{"compound": "Hf2CuGe4", "space_group": "Cmcm", "system": "(131) surface", "method": "DFT (r2SCAN)", "work function [eV]": 4.38}
{"compound": "ScGe", "space_group": "Fm-3m, No. 225", "system": "(001) surface plane", "method": "DFT (r2SCAN)", "work function [eV]": 4.71}
{"compound": "Lu2Ni2Al", "space_group": "Immm", "system": "(112) surface, no spin", "method": "DFT-LDA", "work function [eV]": 3.98}
{"compound": "La2IrCu3", "space_group": "R-3m, No. 166", "system": "(02-21) surface plane", "method": "DFT (r2SCAN)", "work function [eV]": 2.77}